Simulation summary

ZrAl5C4 [P3m1] was studied in rev-vdW-DF2 (remark: doubtful: it includes the strain energy of another functional's geometry), where its formation energy from the elements equals 0.00 eV atom⁻¹.

Within optB88-vdW, LaAuAl [P-6m2] is found to have an elastic stiffness constant C13 of 52.04 GPa, an elastic stiffness constant C33 of 69.40 GPa, an elastic stiffness constant C44 of 28.41 GPa, a Poisson's ratio (Voigt–Reuss–Hill average) of 0.318, a polycrystalline longitudinal sound velocity of 3.655 km/s and a polycrystalline shear wave velocity of 1.886 km/s.

Within rSCAN, Ru2Co2Al7 [C2/m] is found to have an electronic DOS in a window of about ±0.4 eV centered on the Fermi energy of 0.530 states/eV per atom.

Sc4AsTe4 [C2/m] was studied in MS1, where its formation energy from the elements equals -1.34 eV atom⁻¹.

La6SiC2I6 [C2/m] was studied in SevenNet-l3i5+D3(BJ) (machine-learned potential) (remark: without LO-TO splitting), where its top zone-centre optical mode equals 295 1/cm.

Within r2SCAN+rVV10, MgPd3 [P63/mmc] is found to have an electronic DOS in a window of about ±0.2 eV centered on the Fermi energy of 0.956 states/eV per atom.

CsNbI5Cl [P1] was studied in mTASK, where its computed smallest direct gap equals 1.261 eV.

Within MACE-MPA-0 (machine-learned potential), Hf5Ga2C3 [R-3m] is found to have a G_VRH of 94.59 GPa, an isotropic Young's modulus in the Voigt–Reuss–Hill (VRH) scheme of 232.2 GPa, an elastic stiffness constant C11 of 306.7 GPa, an elastic stiffness constant C12 of 97.81 GPa, an elastic stiffness constant C13 of 80.31 GPa and an elastic stiffness constant C33 of 187.7 GPa.

Within HSE06, La2Sc4As2S [Cm] (-2.4% biaxial strain in the (001) plane) is found to have a volume per atom of 23.5 Å³/atom.

Within r²SCAN, NpRu2 [Fd-3m] (remark: doubtful) is found to have an electronic DOS in a window of about ±0.2 eV centered on the Fermi energy of 1.127 states/eV per atom, a degree of spin polarisation around EF of 36.17 % and a largest single-site spin moment (m_max) of 3.541 Bohr magnetons.

Within GGA-PBEsol, NiW [Pm-3m] is found to have a computed energy band gap of 0.00 eV.

Within PBEsol+DMFT, NiCu4Ag4 [I4/mmm] is found to have a largest persistent d-electron local moment in the paramagnet of 0.287 Bohr magnetons, a maximum equal-time d-shell moment of 0.978 Bohr magnetons and a ratio of the quasiparticle effective mass to the band mass of 1.424.